According to r²SCAN, Bi4O4Se3 (Amm2) has an energy above hull (E_hull) of 49 meV atom⁻¹, a cohesive energy Ec of 3.46 eV/atom, a ρ_calc of 8.65 g/cm^3 and a ΔHf (incl. SOC) of -0.743 eV/atom.

According to r²SCAN, Na2CuH3 (Cmce) has an energy above hull (E_hull) of 0.0 meV atom⁻¹, a cohesive energy Ec of 2.40 eV/atom and a ρ_calc of 2.62 g/cm^3.